Computed values

| crystal | space group | functional | remark | energy of mixing ΔE$_{mix}$ (reference states: AlN and AlAs, both in space group Fm-3m) [meV/atom] |
|---|---|---|---|---|
| Al4AsN3 | Pm-3m | PW91 | doubtful: it includes the strain energy of another functional's geometry | 728.1 |